DFT results

Calculations on Cr3GeC [Cmcm] with r²SCAN yield a B_0 of 140 GPa.
Calculations on Mg2ReIr4B2As [P4/mbm] with r²SCAN yield a formation energy from the elements of -0.33 eV per atom.
Calculations on Ti7GeO16 [P1] with r2SCANh yield a calculated band gap E_g of 3.67 eV.
Calculations on Rh7Bi4S4 [C2/m] with r2SCAN+rVV10 yield a formation energy from the elements of -0.41 eV per atom.
Calculations on the (10-11) surface plane of AlHf4N3 [P63/mmc] with r²SCAN yield a surface formation energy of 2.13 J m-2.
With r²SCAN, we obtain for Cu4Si [I4/m] an orientationally averaged coefficient of linear thermal expansion α_L at 300 K from fully quasiharmonic r²SCAN calculations of 18.3 ×10⁻⁶ K⁻¹ and a fraction of the positive contribution to thermal expansion canceled by modes with negative Grüneisen parameters at 300 K (r2SCAN) of 0.00 %.
With r²SCAN, we obtain for the (10-10) surface of BaSi4O9 [P321] a surface formation energy of 2.96 J m-2.
Calculations on the (100) surface plane of LaNi4Pt [F-43m] with r²SCAN yield a surface formation energy of 1.38 J m-2.
With r²SCAN, we obtain for Ca3Pd2P3 [Cmcm] a calculated band gap E_g of 0.00 eV.
Calculations on Ti4CH3 [R-3m] with r²SCAN yield a volume of 9.5 A^3/atom.
Calculations on a neutral V_O center in Na2CoGeO4 [Pc] with r2SCAN+U yield a vacancy-induced change in total magnetic moment of 0.00 Bohr magnetons.
Calculations on InSb2Se [P-1] with r2SCAN+rVV10 yield a calculated band gap E_g of 0.63 eV.
With r²SCAN, we obtain for Sc10As3Se3 [P-62m] a magnetic moment per atom of 0.00 μB/atom.
With r²SCAN, we obtain for Ba2Sr(PO4)2 [R-3m] a D_calc of 4.97 g/cm^3, an energy relative to competing phases of 9 meV/atom and an atomisation energy per atom of 5.87 eV per atom.
Calculations on an I_Hf center in monoclinic HfO2 [P21/c] with the study of a defect in HSE06 (with r2SCAN's lattice and size correction) yield a depth of the defect donor level from the conduction band edge (HSE06 hybrid functional) of 2.69 eV, a HSE06 defect acceptor level above the VBM of 3.03 eV and an ionisation energy of the defect's deepest level with respect to the nearer band edge (HSE06) of 2.69 eV.
With r2SCAN+rVV10, we obtain for the (111) surface of VSe2I2 [C2/m] a surface formation energy of 0.20 J m-2.
With HSE06, as a correction to r2SCAN+rVV10, we obtain for the (010) surface of ZrVO4 [P2/c] (remark: about 0.5 eV less on a face of like energy) an ionization energy I from DFT-HSE06 of 7.42 eV and an electron affinity (EA) from the HSE06 hybrid functional of 5.06 eV.
With r2SCAN+rVV10, we obtain for PrH2I [R-3m] a volume of 20.0 A^3/atom.
With r2SCAN+U, we obtain for Sn5W8O22 [P63/m] a magnetic moment per atom of 0.00 μB/atom.
Calculations on the (10-1) surface of Pt6Si5 [P21/m] with RPBE yield a work function Φ of 4.66 eV.
Calculations on Hg3BeTe4 [P-43m] with r2SCAN+rVV10 yield a magnetic moment per atom of 0.00 μB/atom.
With r²SCAN, we obtain for Pd5B2 [C2/c] (face: (1 0 0)) a {100} Wulff area fraction of 4 %.
With r²SCAN, we obtain for the (100) surface of LiInO2 [I41/amd] an E_vac − E_VBM of 5.62 eV.
With r2SCAN+U, at the ground state's structure, we obtain for LaMgAl3O7 [Cmm2] an estimated depth of the Ce³⁺ 5d level below the conduction band edge of 0.31 eV.
Calculations on Ge5Te6 [C2/m] with r2SCAN+rVV10 yield a surface energy weighted by Wulff facet area fractions of 0.35 J m-2, a fractional area of the dominant set of symmetry-equivalent faces on the Wulff polyhedron of 24 %, a particle flatness (Wulff model) of 1.01, an elongation of the crystal's equilibrium form of 1.08, a sphericity (Wulff construction) of 0.945 and an energy of formation of a 5 nm nanocrystal of 0.065 eV per atom.
With r2SCAN+rVV10, we obtain for BaBrCl [P4/nmm] a formation energy from the elements of -2.79 eV per atom.
Calculations on the (101) surface of BaRhBi [Pnma] (slab: large) with the study of adsorption in BEEF-vdW (on RPBE's structures) yield a standard deviation of the carbon adsorption energy over the BEEF-vdW ensemble of 0.28 eV, a BEEF-vdW ensemble standard deviation of the CH3 adsorption energy of 0.15 eV and a Bayesian error estimate (BEEF-vdW) for the difference in carbon and CH3 adsorption energies of 0.30 eV.
Calculations on La2Ni2In [P4/mbm] with r²SCAN (remark: another defect is cheaper) yield a minimum swap energy ΔE_swap over pairs of unlike atoms of 1.65 eV.
Calculations on an Al_i center in ordered ZnSn0.5Si0.5P2 [I-4] with r2SCAN, against HSE06's band edges yield a min(E_T − E_V, E_C − E_T) for the deepest defect level of 0.87 eV.
Calculations on the (001) surface plane of Pd6Pt3Ga [P21/m] with r²SCAN yield a surface formation energy of 1.77 J m-2.
Calculations on AuV47N24 [Cm] with r²SCAN yield a D_calc of 6.47 g/cm^3, an energy relative to competing phases of 53 meV/atom, an atomisation energy per atom of 5.73 eV per atom and a density of states at the Fermi energy of 0.55 per eV per atom.
Calculations on InWO4 [P2/c] with r²SCAN yield a formation energy from the elements of -2.01 eV per atom.